hybrid DFT (HSE06) run on BaFeO3 (space group Pm-3m), -2.25% biaxial strain in the (001) plane, other dimensions held finished: lowest zone-center optical phonon frequency (negative if imaginary) = 162.7 cm⁻¹
DFT (PBEsol) run on Cd4HgS3Se2 (space group Imm2) finished: lowest zone-center optical phonon frequency (negative if imaginary) = 27.19 cm⁻¹, mean phonon thermal conductivity κph at a temperature of 300 K = 2.671 W m-1 K-1, average lattice thermal conductivity of the isotopically pure crystal at 300 K = 2.697 W m-1 K-1